First-principles data

Compound	Case	Theory	Remark	A(¹¹⁵In) principal value (smallest in magnitude) [MHz]	Intermediate-magnitude principal value of the ¹¹⁵In hyperfine tensor [MHz]	A(¹¹⁵In) principal value (largest in magnitude) [MHz]
c-In<sub>2</sub>O<sub>3</sub>	Ga substituting for In adjacent to N substituting for O, charge +2, spin 1/2, on the In site with 6 O at a mean 2.19 Å, about C1 symmetry, nucleus: In with 5 O at 2.10 to 2.17 Å, 3.04 Å from the atom with the most spin	HSE06 hybrid DFT	the isotropic part lacks core polarization	-15.4	-26.3	-27.3
ZB InP	O substituting for P adjacent to S substituting for P, charge +1, spin 1/2, about Cs symmetry, nucleus: In with 4 P at 2.55 to 2.58 Å, 7.05 Å from the atom with the most spin, mean of 2 alike	HSE06 hybrid DFT	this charge is never the stable one; the isotropic part lacks core polarization	65.2	66.0	73.5